Simulation summary

formula; space group; case; theory; remark; result; observed
HfSnSe2Te2; C2/m; (010) surface, 7.7 Å film; DFT (LDA); doubtful: it includes the strain energy of another functional's geometry; surface energy per unit area 0.64 J/m²; -
BaTl2Cr2O8; R-3m, No. 166; neutral Tl-on-Cr antisite defect, pure-element reservoirs, 26-atom supercell; r2SCAN+rVV10; -; defect formation energy 11.03 eV; -
V6Mo5In; Immm, No. 71; -; DFT (r2SCAN); -; "volumetric mass density 8.473 g/cm^3; avg. NN distance r_NN 2.630 angstrom; unit-cell edge length a 4.349 angstrom; cell length b 6.199 angstrom; c 13.09 angstrom; average distance from Mo to its 8 nearest neighbors 2.658 angstrom"; -
zirconium trisulphide; -; free-standing 2D crystal; rev-vdW-DF2; -; VBM depth below vacuum 6.04 eV; -
Sc6BiSe3(010) surface; P21/m, No. 11; 7.7 Å thin film; DFT (PBEsol); -; "avg. NN distance r_NN 2.687 angstrom; film thickness measured between the outermost atomic centers 6.590 angstrom; minimum atomic pair distance r_min 2.560 angstrom"; -
Mg2Pb5S5Se2; Cm, No. 8; -; DFT (r2SCAN); -; "calculated largest E_g near the Fermi energy 0.451 eV; calculated E_gap (HOMO-LUMO) 0.451 eV"; -
alpha-plumbous chloride; -; -; DFT (r2SCAN); -; calculated lowest direct bandgap 3.679 eV; band gap = 4.86 eV (orthorhombic, 5 K, from n=1 and n=2 excitons, assumed hydrogenic, exciton series)
KNaTa2O6; Amm2, No. 38; neutral vacant Na site, 40-atom simulation cell; DFT (r2SCAN); -; "average outward movement of the atoms coordinating the defect site 0.052 angstrom; largest displacement of a host atom 0.114 angstrom"; -
Ba2Ta2O7; C2/m, No. 12; -; revTPSS; doubtful: it includes the strain energy of another functional's geometry; E_f -2.88 eV/atom; -
ordered Ge2.5Si1.5C3; Cm, No. 8; Ge-site P (site 5 of 5), 1/20 substitution; hybrid DFT (HSE06); -; substitutional energy 0.53 eV; -
NbMo2Pt(110) surface; Ama2, No. 40; 4.1 Å thin film; hybrid DFT (HSE06); doubtful; electronic density of states near the Fermi level (within about 0.2 eV) 0.749 states/eV per atom; -
In2Sb2Te5S; Cm; -; r2SCAN+D3(BJ)-ATM; -; calculated energy band gap 0.00 eV; -
LaOH; R-3m; (11-20) surface, 10.0 Å film; r2SCAN+D4+SOC; -; surface energy per unit area 1.02 J/m²; -
Ca2LaAg2Ge2(11-20) surface; R-3m, No. 166; 6.8 Å thin film; DFT (r2SCAN); -; surface energy per unit area 0.93 J/m²; -
pentaniobium trisilicide; Fmmm, No. 69; Si-site Ga (9-fold site), 1/12 substitution; DFT (r2SCAN); -; substitutional energy 0.78 eV; -
Ti2SnPtS8; P3m1; neutral S vacancy (site 1 of 8), 36-atom cell; r2SCAN+rVV10; -; "net spin magnetization integrated over the cell 1.975 Bohr magnetons; maximum local spin moment 0.545 Bohr magnetons"; -
Hf2Ta2SSe7; P3m1, No. 156; neutral vacant Se site (site 4 of 7), pure-element reservoirs, 36-atom supercell; HSE06+D3(BJ); doubtful: it includes the strain energy of another functional's geometry; defect formation energy 4.38 eV; -
W2Pt3Pd(110) surface; Pmm2, No. 25; 4.5 Å thin film; hybrid DFT (HSE06); doubtful: it includes the strain energy of another functional's geometry; surface energy per unit area 2.10 J/m²; -
K3OBr(100) surface; P4/mbm, No. 127; 10.9 Å thin film; HISS; -; calculated lowest direct bandgap 2.038 eV; -
LiF2H; R-3m, No. 166; neutral vacant Li site, pure-element reservoirs, 32-atom supercell; DFT (r2SCAN); -; defect formation energy 8.02 eV; -
La3PAs2; Immm; (001) surface, 6.4 Å film; BEEF-vdW; -; electronic density of states near the Fermi level (within about 0.2 eV) 0.568 states/eV per atom; -
Ca3STe2; P63/mmc; (10-10) surface, 11.0 Å film; optPBE-vdW; doubtful: the cells may differ in a second way, such as a distortion that only some of them made, so their differences needn't come from the stated change; calculated energy band gap 0.42 eV; -
Ti4NbAl5; Cm, No. 8; -; DFT (r2SCAN); -; "unit-cell edge length a 17.51 angstrom; cell length b 2.900 angstrom; c 6.671 angstrom"; -
Sc4TiN4; I4/m, No. 87; -; PET-OMat-S (machine-learned potential); -; mean atomic volume 12.5 Å3/atom; -
Li2HfTiRh2Pb2; P-4m2, No. 115; -; DFT (PBEsol); -; mean atomic volume 16.3 Å3/atom; -
Ta2RhC; R-3m; neutral Rh vacancy, 28-atom cell; hybrid DFT (HSE06); -; electronic density of states near the Fermi level (within about 0.4 eV) 0.410 states/eV per atom; -
Sc4O5; I4/m; -; hybrid DFT (HSE06); doubtful: it includes the strain energy of another functional's geometry; E_f -3.32 eV/atom; -
Zr3Pd2In; P4/mmm, No. 123; -; MACE-MPA-0 (machine-learned potential); without LO-TO splitting; ω_max(Γ) 174 cm^-1; -
La5CoSn; P4/mmm, No. 123; neutral Sn-on-Co antisite defect, 28-atom simulation cell; GAM; -; electronic density of states near the Fermi level (within about 0.4 eV) 1.413 states/eV per atom; -
CdAlAsSe(11-20) surface; R3m, No. 160; 6.2 Å thin film; hybrid DFT (HSE06); -; VBM depth below vacuum 5.86 eV; -
YSc2PtGa3Ge2; Amm2, No. 38; neutral H interstitial defect, pure-element reservoirs, 36-atom supercell; hybrid DFT (HSE06); doubtful: it includes the strain energy of another functional's geometry; defect formation energy 0.42 eV; -
Cs2PtCl2Br2; Pmm2, No. 25; neutral Pt-on-Br antisite defect, pure-element reservoirs, 28-atom supercell; hybrid DFT (HSE06); -; defect formation energy 4.75 eV; -